DFT results

(ZrO2)0.683(Al2O3)0.198(HfO2)0.12 glass was studied in DFT (r2SCAN) (remark: a learned potential made the glass), where its dielectric constant κ (static) equals 19.1. (Al2O3)0.351(SiO2)0.365(TiO2)0.149(HfO2)0.135 glass was studied in DFT (r2SCAN) (remark: a learned potential made the glass), where its dielectric constant κ (static) equals 8.27. Within DFT (r2SCAN), amorphous Zn80Sn12Hf8 oxide (remark: a learned potential made the glass) is found to have a dielectric constant κ (static) of 14.6. Within DFT (r2SCAN), (SiO2)0.765(Na2O)0.176(MgO)0.059 glass (remark: a learned potential made the glass) is found to have a dielectric constant κ (static) of 5.37. Within DFT (r2SCAN), (ZnO)0.77(Ga2O3)0.149(SnO2)0.08 glass (remark: a learned potential made the glass) is found to have a dielectric constant κ (static) of 12.4. amorphous Hf68Zr32 oxynitride with 11% N was studied in DFT (r2SCAN) (remark: a learned potential made the glass), where its dielectric constant κ (static) equals 22.6. Si0.86Y0.14O1.76N0.11 glass was studied in DFT (r2SCAN) (remark: a learned potential made the glass), where its dielectric constant κ (static) equals 5.47. Within DFT (r2SCAN), (In2O3)0.664(HfO2)0.276(Ga2O3)0.06 glass (remark: a learned potential made the glass) is found to have a dielectric constant κ (static) of 16.6. Within DFT (r2SCAN), Si0.7Al0.24B0.06O0.44N0.94 glass (remark: a learned potential made the glass) is found to have a dielectric constant κ (static) of 8.38. (Y2O3)0.423(ZrO2)0.277(Nb2O5)0.115(TiO2)0.185 glass was studied in DFT (r2SCAN) (remark: a learned potential made the glass), where its dielectric constant κ (static) equals 21.9. Si0.7Sr0.3O1.28N0.28 glass was studied in DFT (r2SCAN) (remark: a learned potential made the glass), where its dielectric constant κ (static) equals 8.65. amorphous Si68Al32 oxynitride with 26% N was studied in DFT (r2SCAN) (remark: a learned potential made the glass), where its dielectric constant κ (static) equals 6.65. amorphous Hf58Al27Ti15 oxide was studied in DFT (r2SCAN) (remark: a learned potential made the glass), where its dielectric constant κ (static) equals 17.9. (SiO2)0.787(P2O5)0.093(TiO2)0.12 glass was studied in DFT (r2SCAN) (remark: a learned potential made the glass), where its dielectric constant κ (static) equals 4.54. (Nb2O5)0.342(TiO2)0.362(ZrO2)0.295 glass was studied in DFT (r2SCAN) (remark: a learned potential made the glass), where its dielectric constant κ (static) equals 26.5. (HfO2)0.84(MgO)0.16 glass was studied in DFT (r2SCAN) (remark: a learned potential made the glass), where its dielectric constant κ (static) equals 18.0. Within DFT (r2SCAN), (La2O3)0.258(SiO2)0.314(TiO2)0.314(ZrO2)0.113 glass (remark: a learned potential made the glass) is found to have a dielectric constant κ (static) of 18.6. (Ta2O5)0.496(Lu2O3)0.185(SiO2)0.319 glass was studied in DFT (r2SCAN) (remark: a learned potential made the glass), where its dielectric constant κ (static) equals 12.7. Within DFT (r2SCAN), As38Sb21Te27Se14 glass (at.%) (remark: a learned potential made the glass) is found to have a dielectric constant κ (static) of 30.2. Within DFT (r2SCAN), (Ta2O5)0.353(La2O3)0.328(TiO2)0.319 glass (remark: a learned potential made the glass) is found to have a dielectric constant κ (static) of 23.0. amorphous As46Ge23Se31 was studied in DFT (r2SCAN) (remark: a learned potential made the glass), where its dielectric constant κ (static) equals 14.7. Within DFT (r2SCAN), (Ta2O5)0.227(HfO2)0.429(GeO2)0.27(WO3)0.074 glass (remark: a learned potential made the glass) is found to have a dielectric constant κ (static) of 13.9. (SnO2)0.462(In2O3)0.156(ZrO2)0.301(WO3)0.081 glass was studied in DFT (r2SCAN) (remark: a learned potential made the glass), where its dielectric constant κ (static) equals 17.9. amorphous Al40Si40Ba20 oxide was studied in DFT (r2SCAN) (remark: a learned potential made the glass), where its dielectric constant κ (static) equals 7.64. ZrO2–TiO2 glass (61 mol% ZrO2, 39 mol% TiO2) was studied in DFT (r2SCAN) (remark: a learned potential made the glass), where its dielectric constant κ (static) equals 25.0. Within DFT (r2SCAN), amorphous Sn73In27 oxide (remark: a learned potential made the glass) is found to have a dielectric constant κ (static) of 16.3. Ge16Sb11Se73 glass (at.%) was studied in DFT (r2SCAN) (remark: a learned potential made the glass), where its dielectric constant κ (static) equals 11.2. Within DFT (r2SCAN), Ge10As11Sb17S62 glass (at.%) (remark: a learned potential made the glass) is found to have a dielectric constant κ (static) of 11.2. Within DFT (r2SCAN), (SiO2)0.624(SrO)0.317(K2O)0.032(P2O5)0.026 glass (remark: a learned potential made the glass) is found to have a dielectric constant κ (static) of 7.17. Within DFT (r2SCAN), Si63H37 glass (ρ = 1.832 g/cm³) (remark: a learned potential made the glass) is found to have a dielectric constant κ (static) of 8.51. Within DFT (r2SCAN), Si0.72Al0.28O1.35N0.34 glass (remark: a learned potential made the glass) is found to have a dielectric constant κ (static) of 5.60. Within DFT (r2SCAN), (SiO2)0.486(Na2O)0.203(B2O3)0.149(BaO)0.162 glass (remark: a learned potential made the glass) is found to have a dielectric constant κ (static) of 6.40.